Task: estimate the LC-ωPBE-D3(BJ)/SMD//B3LYP-D4 result for the hydrolysis of the Si-Si bond in SiF3-SiH2SiH3 (a cluster model of silicon) in aqueous solution (associative route in pure H₂O, 3 explicit waters in addition to the reactants) (remark: this method missed its lab check; the change with temperature is unreliable).
Answer: log₁₀(k_TST/s⁻¹) per bond (pure H₂O, 80 °C) -3.3 and log₁₀(k_TST/s⁻¹) per bond (pure H₂O, 160 °C) -1.8

Q: What does r2SCAN give for an O atom (bonded to 2 In, 1 Ga and 1 Zn; 3.97 Å from the defect) at interstitial H (charge +1; as a hydroxyl; nearest metals Zn at 2.3 Å, Zn at 2.4 Å, Ga at 2.8 Å, Zn at 3.1 Å and Ga at 3.2 Å) in amorphous In-Ga-Zn oxide (In:Ga:Zn = 1:1:2) (remark: such values missed their lab check; a learned potential made the glass)?
A: The ¹⁷O quadrupole coupling C_Q (eQV_zz/h) is -1.96 MHz and the quadrupole asymmetry parameter η is 0.35.

Task: estimate the r2SCAN result for interstitial H in amorphous In-Ge oxide (In:Ge = 5:1) (155-atom sample no. 2, Fermi level at the conduction band minimum, against ½H2) (remark: a learned potential made the glass; not checked against measurements; corrected for the glass's own relaxation).
Answer: E_form (q = +1, most stable site) -1.96 eV

Task: estimate the r²SCAN ΔSCF on r²SCAN+rVV10 geometries result for a surface Ga atom (bonded to 4 O, and to S of the adsorbate; 1.9 Å below the adsorbate-free surface's top heavy atom) beside the adsorbed product of the step OH* + H2S → SH* + H2O on hydroxyl-terminated beta-Ga2O3 (010) surface carrying 5.8 OH/nm² at terminal sites and 5.8 OH/nm² at bridging sites (at a coverage of 0.73/nm²) (remark: its lab check passed, but had no case like this; its calibration, in a metal, may not carry over; the product may have lower forms).
Answer: Ga 2p3/2 binding energy (referenced to the vacuum level of the adsorbate-free surface, calibrated to one measured line) 1122.57 eV

Task: estimate the r²SCAN+rVV10//rev-vdW-DF2 result for the surface reaction HCOOH* → HCOO* + H* over Ir(111) in the presence of 1.9 adsorbed acac groups per nm² (1.61 nm² cell, acac: acetylacetonate) (remark: not checked against measurements).
Answer: surface reaction energy ΔE, each adsorbate in its own cell -0.84 eV

Task: estimate the r²SCAN on r²SCAN+rVV10 geometries result for an m-ZrO2 (-111) slab in vacuum (P21/c, 6 cation layers) (bare slab, 2 Y_Zr + 1 V_O per 44 Å² cell, Y in the 2nd cation layer) (remark: not checked against measurements; includes a move of the O vacancy to the surface).
Answer: solution energy relative to bixbyite Y2O3 and monoclinic ZrO2 0.205 eV per Y and dopant-induced shift in the vacuum-level step ΔE_vac (dopant side minus far side) -0.40 eV

Q: What does LDA give for antipolar orthorhombic (Pbca) HfO2 with Ba on 6.25% of the cation sites and compensating vacancies on 3.12% of the O sites (clamped to the polar phase's (001) plane at +2% biaxial strain, in its own lowest orientation, one quasi-random Hf30Ba2O62 cell) (remark: not checked against measurements)?
A: The energy relative to the polar o-phase (Pca2_1) film is -43.0 meV per formula unit.

Task: estimate the r²SCAN+rVV10 result for the reaction NH3 → NH2* + H* (dissociative adsorption) on adsorbate-free InAs(110) (1.57 nm² slab cell) (remark: this method missed its lab check on barriers).
Answer: forward reaction barrier from the adsorbed state 2.14 eV, TS energy vs. separated reactants 0.98 eV and E_a,rev 0.44 eV

Q: What does HSE06 give for a regular O atom (as a self-trapping site) near the interface of amorphous HfO2 on amorphous In3GaZn2O8 (1.3 Å into the amorphous In3GaZn2O8 from interface 1, at a site bonded to 1 Hf + 2 In) (remark: one site in one model; a metastable level; the glass itself may hold the carrier; this method missed its lab check)?
A: The defect level (+2/+1) above E_V of a-In3GaZn2O8 is 0.41 eV, the trap depth below the conduction band of amorphous In3GaZn2O8, +2/+1 transition is 1.86 eV, the defect level (+2/+1) above E_V of a-HfO2 is 0.77 eV and the trap depth below the conduction band of amorphous HfO2, +2/+1 transition is 4.78 eV.

Q: What does r2SCAN give for the Lu_Hf–S_O complex in monoclinic HfO2 (space group P21/c) (charge +3, at a 3-fold site of O, C1 symmetry, local vibrational mode: the highest of 2, mainly a stretch of O-S)?
A: The fractional contribution to the kinetic energy of the mode from one oxygen atom located 1.57 Å from the defect sulfur is 0.57 and the fractional contribution of the defect's sulfur atom to the kinetic energy of the mode is 0.36.

Q: What does r²SCAN+rVV10 give for a single Zr atom adsorbed on a suspended 2H-MoTe2 monolayer (remark: the same atoms are lower as another defect; such values missed their lab check)?
A: The charge-state transition level (-/0) referenced to the VBM is 1.21 eV, the charge-state transition level (-/0) under the CBM is -0.03 eV and the (0/-1) charge transition level relative to the vacuum level is -3.87 eV.

Q: What does LAK on r²SCAN geometries give for an O atom (bonded to 4 Zn; 3.66 Å from the defect) at interstitial H (charge +1; as a hydroxyl; nearest metals In at 2.6 Å, In at 2.7 Å, In at 3.0 Å, In at 3.1 Å and In at 3.1 Å) in amorphous In-Zn-O with In:Zn = 2:1 (remark: such values missed their lab check; a learned potential made the glass; includes a lasting rearrangement of the glass)?
A: The ¹⁷O quadrupole coupling C_Q (eQV_zz/h) is 1.73 MHz.

Task: estimate the LAK on r²SCAN geometries result for a Ga atom (bonded to 3 O and 1 H; to 4 O without the defect; 1.65 Å from the defect) at an O vacancy holding one H (charge +1; as H on metal; the missing O was bonded to 3 Ga and 1 Zn; nearest metals Ga at 1.7 Å, Ga at 2.1 Å, Ga at 2.3 Å, Zn at 2.8 Å and Ga at 3.5 Å) in amorphous Ga-Zn-O with Ga:Zn = 5:1 (remark: such values missed their lab check; a learned potential made the glass; the sign means little, as η is near 1).
Answer: ⁷¹Ga quadrupole coupling C_Q (eQV_zz/h) 36.9 MHz

Q: What does harmonic transition-state theory on r²SCAN+rVV10//rev-vdW-DF2 give for the surface reaction HCHO* → HCO* + H* over Ru(0001) in the presence of 2.5 adsorbed acac groups per nm² (1.59 nm² cell, acac: acetylacetonate) (remark: the same calculation in rev-vdW-DF2 missed its lab check on clean surfaces' barriers)?
A: The base-10 logarithm of the forward reaction rate constant in s⁻¹ at 200 °C is 9.5, the base-10 logarithm of the forward reaction rate constant in s⁻¹ at 300 °C is 10.2 and the base-10 logarithm of the forward reaction rate constant in s⁻¹ at 400 °C is 10.7.

Q: What does r2SCAN give for C on O's site next to W on Hf's site in HfZrO4 (space group Pc) (polar orthorhombic phase, Hf and Zr in alternate (001) planes, charge 0, on the O site with 2 Hf at 2.04 to 2.13 Å and 1 Zr at 2.17 Å, atom: W with 1 C at 1.78 Å and 6 O at 2.03 to 2.44 Å, part of the defect)?
A: The ground-state Bader charge of W is 2.44 e.

Task: estimate the LC-ωPBE-D3(BJ)/SMD//B3LYP-D4 with no outer waters result for C2H4NO2⁻ binding to [Rh(H2O)6]³⁺ in water to give [Rh(C2H4NO2)(H2O)4]²⁺ with release of 2 H2O (ligand, in any protonation state: glycinate) (remark: the same calculation in ωB97M-V/SMD missed its lab check; the method's mean absolute error on like measurements is 10.4 log units).
Answer: log stability constant (log₁₀ K) at 25 °C 32.9